Simulation summary

HSE06 hybrid DFT run on YInN2 in Pna21 finished: ΔEf = -0.76 eV per atom
r2SCAN meta-GGA run on Ru4 Si3 Zn1 in P4/mmm, no. 123 finished: ΔEf = -0.54 eV per atom
r2SCAN meta-GGA run on Al3 As1 Ca12 Ga8 N36 Si12 in P1, no. 1 finished: ΔEf = -1.21 eV per atom
r2SCAN+rVV10 run on Cs4Bi2O5 in C2/m finished: ΔEf = -1.48 eV per atom
HSE06 hybrid DFT run on NaLuSiO4 in Pnma finished: ΔEf = -3.06 eV per atom
r2SCAN+rVV10 run on B1 P1 S4 in I-4, no. 82 finished: ΔEf = -0.36 eV per atom
HSE06 hybrid DFT run on Ca1 O8 V3 in C2/m, no. 12 finished: ΔEf = -2.65 eV per atom
r2SCAN+rVV10 run on Ge1 P2 Zn1 in P-4m2, no. 115 finished: ΔEf = -0.25 eV per atom; vs experiment: Ge1 P2 Zn1 (I-42d): formation enthalpy = -96.7 kJ/mol
GGA-PBEsol run on C6 Co9 Fe12 Ge2 in Fm-3m, no. 225 finished: ΔEf = -0.06 eV per atom
r2SCAN meta-GGA run on S2 Sc1 Tl1 in P63/mmc, no. 194 finished: ΔEf = -1.60 eV per atom
optB86b-vdW run on Cu3Au2 in I4/mmm finished: ΔEf = -0.03 eV per atom
r2SCAN meta-GGA run on K2 O2 in Cmce, no. 64 finished: ΔEf = -1.18 eV per atom; vs experiment: formation enthalpy = -494.1 kJ/mol (298.15 K)